DFT results

trigonal Ga6NP4As (space group No. 156)
functional: OFR2
volume per atom: 19 Å3/atom